Within rev-vdW-DF2, rhombohedral Y4C2Se (R-3m) is found to have a net magnetic moment μ of 0.0 μB per atom.

Within r2SCAN meta-GGA, tetragonal Mn3Ni12Cu (P4/mmm) is found to have a net magnetic moment μ of 1.2 μB per atom.

orthorhombic YVB4 (Pbam) was studied in r2SCAN meta-GGA, where its net magnetic moment μ equals 0.0 μB per atom.

Within r2SCAN+U, triclinic Cu6Mn9O20 (P-1) is found to have a net magnetic moment μ of 0.8 μB per atom.

monoclinic Zn2Ni9O13 (C2/m) was studied in r2SCAN meta-GGA (remark: the magnetic order is undecided), where its net magnetic moment μ equals 0.0 μB per atom.

Within r2SCAN+U, monoclinic LiWMoO3(PO4)2 (Cm) is found to have a net magnetic moment μ of 0.0 μB per atom.

orthorhombic ZrTa3C4 (Cmmm) was studied in r2SCAN meta-GGA, where its net magnetic moment μ equals 0.0 μB per atom.

La3WO7 (P21/m) was studied in r2SCAN+U, where its net magnetic moment μ equals 0.0 μB per atom.